Hf3GaC (space group Cmcm), interstitial S
functional: DFT (r2SCAN)
change of the cell's net moment with one S atom added: 0.00 μB